Computed values

Formula, Space group, experimental value, Method, Remark, Result
Ni6PtCo2Cu5, "Cm, monoclinic", -, DFT (PBEsol), -, ρ 10.47 g cm⁻³; average nearest-neighbour interatomic distance 2.446 angstrom; lattice constant a 20.78 angstrom; lattice parameter b 2.534 angstrom; unit-cell parameter c 5.949 angstrom; cell angle beta (conventional cell) 95.42 degrees
AlB2SbAs2, "Cm, monoclinic", -, DFT (PBEsol), -, ρ 5.108 g cm⁻³; average nearest-neighbour interatomic distance 2.171 angstrom; average nearest-neighbor distance around Sb (CN = 2) 2.336 angstrom
ZnMg4STe2Se2, "P1, triclinic", -, DFT (r2SCAN), -, ρ 3.695 g cm⁻³; average nearest-neighbour interatomic distance 2.513 angstrom; lattice constant a 6.018 angstrom; lattice parameter b 7.352 angstrom; unit-cell parameter c 7.376 angstrom; average nearest-neighbor distance around Se (CN = 4) 2.561 angstrom
TeO2, "Pmc2_1, orthorhombic", "TeO2 (tetragonal 422, P41212): density 5990 kg/m³", HSE06+D3, -, ρ 5.668 g cm⁻³; average nearest-neighbour interatomic distance 1.862 angstrom; lattice constant a 5.327 angstrom; average nearest-neighbor distance around Te (CN = 3) 1.894 angstrom
Ti2Ta2Pt4Al5Cu3, Fmm2, -, DFT (r2SCAN), -, ρ 10.99 g cm⁻³; average nearest-neighbour interatomic distance 2.625 angstrom; lattice constant a 7.652 angstrom; lattice parameter b 8.138 angstrom; unit-cell parameter c 15.17 angstrom; average nearest-neighbor distance around Al (CN = 12) 2.760 angstrom
Zn2Mg2Te3Se, "Pm, monoclinic", -, hybrid DFT (HSE06), -, ρ 4.505 g cm⁻³; average nearest-neighbour interatomic distance 2.578 angstrom; lattice constant a 7.129 angstrom; lattice parameter b 8.730 angstrom; unit-cell parameter c 7.595 angstrom; cell angle beta (conventional cell) 90.10 degrees
SnZn3Ti12, "Im-3m, cubic", -, DFT (r2SCAN), -, ρ 5.595 g cm⁻³; average nearest-neighbour interatomic distance 2.812 angstrom; lattice constant a 8.082 angstrom; average nearest-neighbor distance around Sn (CN = 12) 2.909 angstrom; average nearest-neighbor distance around Zn (CN = 12) 2.840 angstrom
Cd5STe3Se, "Cm, monoclinic", -, DFT (r2SCAN), -, ρ 6.821 g cm⁻³; average nearest-neighbour interatomic distance 2.825 angstrom; lattice constant a 13.93 angstrom; lattice parameter b 4.136 angstrom; unit-cell parameter c 10.25 angstrom; cell angle beta (conventional cell) 119.5 degrees
Zr6MoHfO16, "I222, orthorhombic", -, DFT (r2SCAN), -, ρ 5.282 g cm⁻³; average nearest-neighbour interatomic distance 2.053 angstrom; lattice constant a 5.657 angstrom; lattice parameter b 10.55 angstrom; unit-cell parameter c 11.36 angstrom; average nearest-neighbor distance around Hf (CN = 6) 2.077 angstrom
InHg2AgSe4, "I-42m, tetragonal", -, DFT (r2SCAN), -, ρ 6.756 g cm⁻³; average nearest-neighbour interatomic distance 2.635 angstrom; lattice constant a 6.170 angstrom; unit-cell parameter c 12.14 angstrom; average nearest-neighbor distance around Se (CN = 4) 2.657 angstrom
Zn3Li3Cu8, "C2/m, monoclinic", -, DFT (r2SCAN), -, ρ 7.155 g cm⁻³; average nearest-neighbour interatomic distance 2.550 angstrom; lattice constant a 4.428 angstrom; lattice parameter b 18.11 angstrom; unit-cell parameter c 4.428 angstrom; cell angle beta (conventional cell) 108.6 degrees
BiSb2As5Te6, "Pm, monoclinic", -, DFT (r2SCAN), -, ρ 6.357 g cm⁻³; average nearest-neighbour interatomic distance 2.773 angstrom; lattice constant a 7.133 angstrom; lattice parameter b 4.141 angstrom; unit-cell parameter c 14.33 angstrom; cell angle beta (conventional cell) 100.6 degrees
Pd3CoV12, "Fm-3, cubic", -, DFT (r2SCAN), -, ρ 7.683 g cm⁻³; average nearest-neighbour interatomic distance 2.421 angstrom; lattice constant a 9.493 angstrom; average nearest-neighbor distance around Co (CN = 12) 2.584 angstrom; average nearest-neighbor distance around Pd (CN = 12) 2.677 angstrom
Ca2Y4Ag3, Amm2, -, DFT (r2SCAN), -, ρ 4.995 g cm⁻³; average nearest-neighbour interatomic distance 2.957 angstrom; lattice constant a 5.016 angstrom; lattice parameter b 13.28 angstrom; unit-cell parameter c 7.579 angstrom; average nearest-neighbor distance around Ca (CN = 4) 3.049 angstrom
PtSn2NbSe8, "P2/m, monoclinic", -, r²SCAN+D3(BJ), -, ρ 6.475 g cm⁻³; average nearest-neighbour interatomic distance 2.581 angstrom; lattice constant a 6.021 angstrom; lattice parameter b 7.474 angstrom; unit-cell parameter c 6.594 angstrom; cell angle beta (conventional cell) 90.09 degrees
BeMn5Te6, "Cm, monoclinic", -, hybrid DFT (HSE06), not the ground state, ρ 4.691 g cm⁻³; average nearest-neighbour interatomic distance 2.639 angstrom; lattice constant a 7.678 angstrom; lattice parameter b 13.34 angstrom; unit-cell parameter c 7.689 angstrom; cell angle beta (conventional cell) 109.3 degrees